NaCu₆Ta₈O₂₄ in Pm3̄, No. 200 by DFT-r2SCAN => D_calc 8.51 g/cc, decomposition energy (negative if stable) 48 meV per atom, cohesion energy 6.41 eV per atom, density of states at the Fermi level 0.30 per eV per atom